DFT results

Calculations on Ti3Si3N8 [#6] with GGA-PBE yield a calculated VBM–CBM gap of 1.6 eV.